* tungsten disulphide (WS2) [Pa-3]: vdW-DF-cx calculated energy gap 0.00 eV [observed: WS2 (2H, P63/mmc): band gap 1.35 eV (bulk)]
* TaVMoO8 [Cm], at 10 GPa: TASK calculated energy gap 1.57 eV
* InGaAlP3 [P3m1], uniaxially strained by -0.75% along [1-100]: GW (G0W0 from PBE) calculated energy gap 1.63 eV
* rutile germanium oxide, biaxial ε∥ = -1.5%, (001) plane: GGA-PBE calculated energy gap 1.33 eV [observed: unstrained GeO2 (rutile, P42/mnm): band gap 4.68 eV]
* wurtzite aluminium antimonide [P63mc], +1% biaxial strain parallel to (0001), zero out-of-plane strain: HSE06@PBE calculated energy gap 1.37 eV [observed: unstrained AlSb (F-43m): band gap 1.63 eV (300 K, bulk)]
* PbSi5Ge6 [P3m1], uniaxially strained by +1% along [0001]: GGA-PBE calculated energy gap 0.00 eV
* MgZnSi2N4 [P21], +0.8% uniaxial strain along [100]: PBE0@PBE calculated energy gap 5.84 eV
* GaAl3Se6 [Cm]: HSE06@PBE calculated energy gap 1.66 eV